HSE06 predicts that Al on Ti's site next to interstitial H in tetragonal SrTiO3 [I4/mcm] (charge +1, spin 1/2, about C1 symmetry, nucleus: O with 1 Al at 1.89 Å, 1 Ti at 2.17 Å and 2 Sr at 2.67 to 2.81 Å, with the most spin) (remark: some of the distortion may be the host's own) has a net p spin on the atom (in its PAW sphere) of 0.437 electrons.

HSE06 gives S on O's site next to a vacancy of Hf in monoclinic HfO2 [P21/c] (charge -1, spin 1/2, on the O site with 3 Hf at a mean 2.08 Å, about C1 symmetry, nucleus: O with 2 Hf at 1.96 to 1.98 Å, 2.37 Å from the atom with the most spin) (remark: this charge is never the stable one) a net p spin on the atom (in its PAW sphere) of 0.154 electrons.

HSE06 gives the H–Si complex (H_{i}–Si_{Hf}) in ordered Hf0.5Zr0.5O2 [No. 7] (polar orthorhombic phase, Hf and Zr in alternate (001) planes, charge 0, spin 1/2, about C1 symmetry, nucleus: O with 1 Si at 1.64 Å, 1 Hf at 2.12 Å and 1 Zr at 2.26 Å, 1.64 Å from the atom with the most spin) (remark: this charge is never the stable one) a net p spin on the atom (in its PAW sphere) of 0.024 electrons.

HSE06 gives Si on Al's site next to a vacancy of Al in wurtzite AlN [P63mc] (charge 0, spin 1, about C1 symmetry, nucleus: N with 3 Al at 1.81 to 1.82 Å, 3.4 Å from the atom with the most spin) a net p spin on the atom (in its PAW sphere) of 0.104 electrons.